{"formula": "gas-phase ligand-exchange reaction MoO2F2 + Al(CH3)2Cl → MoO2ClF + Al(CH3)2F", "xc": "collision-limit rate theory on r²SCAN-D4//ωB97X-D3(BJ)", "remark": "not checked against measurements; no saddle was found, and the real rate may be far lower", "log10 rate constant (upper bound, cm3 molecule-1 s-1, 100 °C, high-P limit)": -9.5, "log10 rate constant (upper bound, cm3 molecule-1 s-1, 200 °C, high-P limit)": -9.5, "log10 rate constant (upper bound, cm3 molecule-1 s-1, 300 °C, high-P limit)": -9.5, "log10 rate constant (upper bound, cm3 molecule-1 s-1, 400 °C, high-P limit)": -9.4}
{"formula": "α-quartz SiO2(0001) with 9.7 geminal silanols per nm²", "case": "etch step (*O)2SiCl2 + HF(g) → (*O)SiCl2F + *OH (HF breaking the Si-O back bond), 1.44 nm² cell", "xc": "RPBE//r²SCAN+rVV10", "remark": "r2SCAN+rVV10 missed its lab check on barriers", "E_a (from the adsorbed state) [eV]": 1.65, "barrier height relative to the separated reactants [eV]": 1.50, "reverse activation energy [eV]": 1.15}
{"formula": "the gas-phase reaction AlMe3 + H2O → AlMe2(OH) + CH4", "xc": "transition-state theory on PBE0-D3(BJ)", "remark": "not checked against measurements; the reactants first form a complex; the barrier from the reactants' complex may be much higher", "log10 of the effective first-order rate constant in s⁻¹ for 100 Pa of coreactant at 200 °C": 4.6, "log10 of the effective first-order rate constant in s⁻¹ for 100 Pa of coreactant at 300 °C": 4.3, "log10 of the effective first-order rate constant in s⁻¹ for 100 Pa of coreactant at 400 °C": 4.1}
{"formula": "hydrogen-terminated 4H-SiC(0001) with a single Si–H bond on every outermost Si atom", "case": "surface Si atom (bonded to 3 C, and to O of the adsorbate; level with the adsorbate-free surface's top heavy atom) beside reacted H2O2 (split into OH (with H from the slab, on Si) and H2O (with no bond to the surface)), 1.02 nm⁻² coverage", "xc": "r²SCAN+rVV10", "remark": "other products may be lower", "d(Si–C) [Å]": 1.88, "Si(surface)-O(adsorbate) bond distance [Å]": 1.62}
{"formula": "low-density amorphous InGaZnO4 (5.24 g/cm³)", "case": "Ga atom (with a share of the trapped electrons; neighbours O at 1.90, 1.92 and 1.96 Å; nearest metal In at 2.70 Å; 2.69 Å from the defect) at interstitial H (charge -1; as a hydroxyl; nearest metals Zn at 2.4 Å, Zn at 2.4 Å, Ga at 2.7 Å, In at 3.0 Å and Zn at 3.4 Å)", "xc": "r²SCAN ΔSCF", "remark": "not checked against measurements; a learned potential made the glass; metals trap two of the electrons, and in HSE06 such forms are almost never as stable as charge +1; includes a lasting rearrangement of the glass; without the cell's charged background, about 0.2 eV higher per unit of positive charge", "Ga 2p core-level binding energy shift relative to the Ga average in the defect-free film [eV]": -0.42}
{"formula": "ligand-exchange equilibrium [Ni(H2O)6]²⁺ + C2H8N2 ⇌ [Ni(C2H8N2)(H2O)4]²⁺ + 2 H2O in water", "case": "ligand, in any protonation state: ethylenediamine", "xc": "r²SCAN-D4/SMD//B3LYP-D4 with no outer waters", "remark": "the same calculation in ωB97M-V/SMD missed its lab check; the method's mean absolute error on like measurements is 8.8 log units", "log10 of the stability constant at 25 °C": 14.2}
{"formula": "clean Cu(111)", "case": "bis(ethylcyclopentadienyl)ruthenium adsorbed on a full inhibitor layer of benzotriazole (bound by benzotriazole → C6H4N3* + ½ H2; 4.7 per nm²), less one molecule per cell,, slab cell with a surface area of 1.48 nm²", "xc": "transition-state theory on optB88-vdW//r²SCAN+rVV10", "remark": "not checked against measurements; with estimated vibrations", "Arrhenius activation energy of molecular desorption at 250 °C [eV]": 0.67, "log10 of the rate coefficient for molecular desorption in s⁻¹ at 150 °C": 10.3, "log10 of the rate coefficient for molecular desorption in s⁻¹ at 250 °C": 11.8, "log10 of the rate coefficient for molecular desorption in s⁻¹ at 350 °C": 12.8}
{"formula": "SrZn11", "sg": "I41/amd", "case": "at the r2SCAN equilibrium geometry", "xc": "PBEsol + Boltzmann transport with a constant relaxation time", "remark": "the same calculation in r2SCAN missed its lab check on Hall coefficients for a constant mean free path; the mean Hall coefficient's sign depends on the scattering that is assumed", "initial slope dρ_H/dB of the ordinary Hall resistivity for B ∥ a at 295 K (negative if electron-like) [×10⁻¹⁰ m³/C]": -1.10, "ordinary weak-field Hall coefficient at 295 K with the field along the c axis (negative for electron-like carriers) [×10⁻¹⁰ m³/C]": -1.49, "ordinary Hall effect (OHE) coefficient averaged over orientations at 295 K (weak field, negative for electrons) [×10⁻¹⁰ m³/C]": -1.23}
{"formula": "reaction SiBr2Cl* → SiBr2* + Cl* on Si-terminated ZrSi2(021) (axes c < a < b)", "xc": "rev-vdW-DF2", "remark": "not checked against measurements", "reaction energy with each species adsorbed separately [eV]": -0.72}
{"formula": "amorphous HfO2 with 6.7 OH per nm²", "case": "reaction OH* + EtOH → OEt* + H2O (EtOH = ethanol), 1.19 nm² cell", "xc": "HSE06-D3(BJ)//r²SCAN+rVV10", "remark": "not checked against measurements; one patch of a glass that a learned potential made", "reaction energy from the separated reactants to the adsorbed products [eV]": -0.97, "net reaction energy with reactants and products at infinite separation [eV]": -0.12, "energy of desorption of the volatile product [eV]": 0.85}
{"formula": "aqueous-phase [Zr(C3H6NO2)(OH)3(H2O)]", "case": "distorted octahedral, singlet, ligand bound by 1 amine N and 1 carboxyl O; ligand, in any protonation state: L-alaninate", "xc": "ωB97M-V/SMD//B3LYP-D4 with no outer waters", "Wiberg bond order between zirconium and the coordinated carboxyl oxygen": 0.48, "WBI of the Zr–N bond to the ligand's amino group": 0.32, "WBI_min(Zr–OH)": 0.85, "max. WBI(Zr–OH)": 0.88, "Wiberg bond index between zirconium and the aqua ligand": 0.25}
{"formula": "reaction Ru(tmm)(CO)3* → Ru(CH2C(CH)CH2)(CO)3* + H* on Al-terminated RuAl(100) precovered with 1.9 tmm per nm²", "case": "1.61 nm² cell, tmm: trimethylenemethane", "xc": "r²SCAN+rVV10//rev-vdW-DF2", "remark": "the same calculation in rev-vdW-DF2 missed its lab check on clean surfaces' barriers; any barrier to entering the layer is left out", "transition-state energy referenced to the vapor-phase reactant [eV]": -0.30}
{"formula": "bare bixbyite Y2O3(111) surface", "case": "reaction Y* + WF6(g) → [1 W in Y's place, with 3 F adsorbed]* + YF3(g) at a top Y atom (originally bonded to 5 O), A = 1.94 nm² per surface cell", "xc": "ωB97M-V//r²SCAN+rVV10", "remark": "not checked against measurements", "ΔE_rxn of the conversion [eV]": -5.17}
{"formula": "otherwise H-covered Si(001)-2×1", "case": "band of the Si-B stretch of BH2 bonded to Ge and Si (mixed with the skeletal bend at Ge bonded to B and two Si; motion of the slab's own bonds; one mode per cell) at the reacting site after the step BH3(g) → BH2* + H* (at the two atoms of one dimer (bare Si and bare Ge)), 2.4 nm² cell", "xc": "GGA-PBEsol", "remark": "the product may have lower forms", "harmonic wavenumber [1/cm]": 492}
{"formula": "Ta substitution at Mo paired with a neighbouring H adatom, free-standing 2D 2H-MoS2", "xc": "r²SCAN+rVV10", "remark": "the same atoms are lower as another defect; such values missed their lab check", "transition level ε(0/-1) measured from the VBM [eV]": 1.96, "transition level ε(0/-1) measured down from the CBM [eV]": -0.20, "CTL (0/-1) w.r.t. vacuum [eV]": -4.20}
{"formula": "O vacancy near the SiO2/4H-SiC(11-20) interface", "case": "0.0 Å into the amorphous SiO2 from interface 1, total charge 0, reaction: Si-Si + H2 → Si-H + H-Si", "xc": "r²SCAN + transition-state theory with a kT/h prefactor", "remark": "one path at one site in one model; may include a change elsewhere in the stack; not checked against measurements", "log10 of the ZPE-corrected reverse rate constant in s⁻¹ at 125 °C": -8.4, "log10 of the ZPE-corrected reverse rate constant in s⁻¹ at 400 °C": 0.5}
{"formula": "electron-induced fragmentation of gas-phase NBr into Br⁺, a neutral nitrogen atom and 2 outgoing electrons", "xc": "CCSD(T)//ωB97X-D3(BJ)", "remark": "not checked against measurements", "thermodynamic threshold energy at 0 K [eV]": 13.69}
{"formula": "pristine α-Al2O3(0001)", "case": "surface Al atom (bonded to 3 O, and to O of the adsorbate; 0.3 Å above the adsorbate-free surface's top heavy atom) beside intact adsorbed EtOH, 0.73 nm⁻² coverage", "xc": "r²SCAN on r²SCAN+rVV10 geometries", "ground-state QTAIM charge of Al [e]": 2.48, "Bader atomic charge q(Al) in the core-hole final state, hole charge counted [e]": 2.97}
{"formula": "GaF3(01-12) slab with one more GaF3 unit", "case": "reaction Ga* + 3 F* + 3 Sn(acac)2(g) → Ga(acac)3(g) + 3 SnF(acac)(g) at the added Ga atom (originally bonded to 6 F), A = 2.01 nm² per surface cell", "xc": "rev-vdW-DF2//r²SCAN+rVV10", "remark": "r2SCAN+rVV10 missed its lab check on which materials etch", "energy change of the overall reaction per etched atom [eV]": 0.47}
{"formula": "gas-phase reaction Ni(dmap)2 → Ni(dmap) + dmap", "case": "dmap: 1-dimethylamino-2-propoxide", "xc": "a collision-limit estimate on ωB97M(2)//PBE0-D3(BJ) with Lindemann falloff", "remark": "not checked against measurements; a ground state's spin is unsure", "log10 of the upper limit to the rate constant in s⁻¹ at 300 °C in 100 Pa of N2": -20.4}
{"formula": "Ge–Ge oxidation in GeHF2–GeH3 (Ge cluster model) by CH3CO3H(aq)", "case": "3 additional explicit water molecules, 1 M etchant, stepwise oxidation", "xc": "LC-ωPBE-D3(BJ)/SMD//B3LYP-D4", "remark": "this method missed its lab check", "ΔG of the reactant complex vs. separated reactants (25 °C) [kJ/mol]": 20.9, "relative Gibbs energy of the intermediate adduct (25 °C, separated reactants taken as zero) [kJ/mol]": 48.2, "Gibbs energy of the second transition state relative to the separated reactants (2 Ge-O bonds form, Ge-Ge breaks and O-O breaks, 25 °C) [kJ/mol]": 137.4, "G(product complex) − G(separated reactants) at 25 °C [kJ/mol]": -360.3}
{"formula": "reaction Ru(hfac)2* + O* → Ru(CF3C(O)CC(CF3)O)(hfac)* + OH* on Ru(0001)", "case": "hfac: hexafluoroacetylacetonate", "xc": "optB88-vdW//rev-vdW-DF2", "remark": "the same calculation in rev-vdW-DF2 missed its lab check", "transition-state energy relative to the separately adsorbed reactants [eV]": 2.10}
{"formula": "Zr2Ga", "sg": "I4/mcm", "case": "at the r2SCAN equilibrium geometry", "xc": "r²SCAN + Boltzmann transport with a constant mean free path", "remark": "this method missed its lab check", "initial slope dρ_H/dB of the ordinary Hall resistivity for B ∥ a at 295 K (negative if electron-like) [×10⁻¹⁰ m³/C]": 0.793, "ordinary weak-field Hall coefficient at 295 K with the field along the c axis (negative for electron-like carriers) [×10⁻¹⁰ m³/C]": 3.52, "ordinary Hall effect (OHE) coefficient averaged over orientations at 295 K (weak field, negative for electrons) [×10⁻¹⁰ m³/C]": 1.70}
{"formula": "the gas-phase dissociation MoCl4(OiPr)⁺ → MoCl4⁺ + OiPr", "xc": "ωB97M-V//ωB97X-D3(BJ)", "remark": "not checked against measurements; far from the other functionals; the ion is at best metastable", "ΔE_diss(0 K) [eV]": 2.58}
{"formula": "tetragonal (P42/nmc) HfO2:Ca with Ca at a cation-site fraction of 3.12% and compensating V_O at an O-site fraction of 1.56%", "case": "ε_xx = ε_yy = 0% referred to the polar phase's (001) plane, this phase's own lowest-energy orientation, one SQS realization, Hf31CaO63", "xc": "r²SCAN+rVV10", "remark": "this method missed its lab check", "total energy difference with respect to the Pca2_1 ferroelectric film [meV per formula unit]": 64.5}
{"formula": "NH2/H-terminated GaN(10-10) (one NH2 on each surface Ga, one H on each surface N)", "case": "band of the antisymmetric N-H stretch of weakly hydrogen-bonded NH2 bonded to Ga (6 modes per cell), A_cell = 1.0 nm²", "xc": "GGA-PBEsol", "mean bond distance of the stretching bonds [Å]": 1.027}
{"formula": "pristine β-Si3N4(0001)", "case": "surface Si atom (bonded to 3 N, and to Br of the adsorbate; 0.3 Å below the adsorbate-free surface's top heavy atom) beside intact adsorbed HBr, 0.67 nm⁻² coverage", "xc": "PBEsol ΔSCF on r²SCAN+rVV10 geometries", "remark": "its lab check passed, but had no case like this; the surface is metastable, as it has a lower form; at best metastable, as a reacted form is lower", "Si 2p3/2 core ionization energy (relative to the vacuum level of the surface with no adsorbate, calibrated using one experimental peak) [eV]": 107.09, "Si 2p3/2 core-level shift with respect to the substrate line [eV]": 0.36}
{"formula": "hydrogenated amorphous silicon carbide (SiC:H) with 42% H (modelled as Si40C44H60)", "case": "reaction Si-Si + H2 → Si-H + H-Si of one molecule with one Si-Si bond, mean over 3 typical bonds", "xc": "r²SCAN+rVV10", "remark": "this method missed its lab check on reaction energies; the glass is a bond-switching model", "ΔE_r with respect to the isolated gas molecule and the empty glass host (exothermic if < 0) [eV]": 0.68}
{"formula": "TiN(100) (clean surface)", "case": "reaction Ru(EtCp)(dmpd) → Ru(EtCp)* + dmpd* (Ru(EtCp)(dmpd) = (2,4-dimethylpentadienyl)(ethylcyclopentadienyl)ruthenium) at a full inhibitor layer of butanal (bound by butanal → C4H7O* + ½ H2; 5.6 per nm²), less one molecule per cell,, slab cell with a surface area of 1.78 nm²", "xc": "optB88-vdW//r²SCAN+rVV10", "remark": "not checked against measurements; from a constrained structure, not a true saddle", "TS energy relative to separated reactants [eV]": 4.69, "activation barrier relative to the adsorbed state [eV]": 5.63, "inhibitor-induced shift in transition-state energy (inhibited minus uninhibited surface, each at its best site) [eV]": 4.71}
{"formula": "Ge-Si bond oxidation by HO2⁻(aq) (Ge(OSiH3)(SiH3)2-SiH3 cluster, model for SiGe under native oxide)", "case": "extra explicit H2O: 3, etchant: 1 mol/L, path: alternative to lowest found, mechanism: multistep oxidation", "xc": "ωB97M-V/C-PCM//B3LYP-D4", "remark": "this method missed its lab check; the vibrations don't confirm a saddle; ωB97M-V's barriers for Ge and SiGe are far above those from measured etch rates", "Gibbs free energy of activation ΔG‡ at 25 °C for the greatest climb from the reactants or any previously reached minimum [kJ/mol]": 27.7}
{"formula": "defect complex of W_Ga and H near the interface of amorphous SiO2 on amorphous InGaZnO4", "case": "within non-crystalline InGaZnO4, 2.7 Å from interface no. 1", "xc": "r2SCAN meta-GGA", "remark": "one site in one model; includes a wider rearrangement of the stack; an unsure charge correction; the passivant doesn't stay bonded at the defect; its depth differs with its charge; not checked against measurements", "binding energy of H relative to interstitial H at 6.0 Å into the amorphous InGaZnO4, positive for bound, E_F at the a-InGaZnO4 VBM [eV]": -0.14, "binding energy relative to interstitial H 6.0 Å into amorphous InGaZnO4, bound positive, midgap Fermi level of amorphous InGaZnO4 [eV]": -0.14, "energy to release H to an interstitial site 6.0 Å into amorphous InGaZnO4, Fermi level at the CBM of amorphous InGaZnO4 [eV]": -0.14}
{"formula": "rock-salt Al0.75Sc0.25N doped with 12.5 at.% Lu (cation basis)", "case": "fully relaxed Al30Sc12Lu6N48 supercell, one special quasi-random structure", "xc": "r²SCAN+rVV10", "remark": "not checked against measurements", "unit-cell parameter a [Å]": 4.275}